Computed values

fcc Al(111) covered by orthorhombic FeAl6(001) was studied in r2SCAN+rVV10, where its ideal work of separation equals 1.83 J m⁻², its shortest film–substrate distance equals 2.57 Å and its work function difference (FeAl6 minus Al) equals 0.543 eV.
Within r2SCAN+rVV10, rhombohedral Ti5Al2C3(0001) covered by delafossite PtCoO2(0001) is found to have an ideal work of separation of 7.50 J m⁻², a shortest film–substrate distance of 2.37 Å and a work function difference (PtCoO2 minus Ti5Al2C3) of 0.859 eV.
rhombohedral Sb(01-15) covered by cubic CoAl(110), fit 3 was studied in r2SCAN+rVV10, where its ideal work of separation equals 1.74 J m⁻², its shortest film–substrate distance equals 2.44 Å and its work function difference (CoAl minus Sb) equals 0.836 eV.
Within r2SCAN+rVV10, cubic ScPdSb(110) covered by cubic LaCd(110) (remark: this method failed a lab check: work of separation) is found to have an ideal work of separation of 1.95 J m⁻².